First-principles data

Crystal; Symmetry; System; Functional; Remark; Result
gallium antimonide-I; -; -; PBE+D3(BJ); -; mean atomic volume 29 Å^3/atom
wurtzite magnesium oxide; -; (112̄0)-plane biaxial strain: +3%; rigid-ion Morse (force field); -; minimum optical phonon frequency ω_min at the Γ point (imaginary modes negative) 140.4 1/cm
ordered Sn₀.₁₂₅Si₀.₈₇₅C; Pm; -; revPBE; -; orientationally averaged effective hole mass (harmonic average) 0.666 m₀
ordered Hf₀.₅Zr₀.₅WSi₂; Pm; -; LDA; doubtful: it includes the strain energy of another functional's geometry; ΔHf -0.5 eV/atom
Y₃GeN₃O₂; Fmm2; (001)-plane biaxial strain: -0.75%; HSE06@PBE; -; calculated direct band gap 3.731 eV
chromium triiodide; -; isolated sheet; PBE; -; CBM depth below vacuum 4.5 eV
SnWTe₈; P422; -; PET-OMat-S (machine-learned potential); -; K0 16 GPa
langasite-type Ba₃Ga₃Si₂NbO₁₄; -; +3.6% shear deformation between [11̄00] and [0001]; PBEsol; -; "mean nearest-neighbor separation 1.858 angstrom; minimum first-shell distance around Si 1.606 angstrom; maximum first-shell Si–neighbour separation r_max 1.660 angstrom"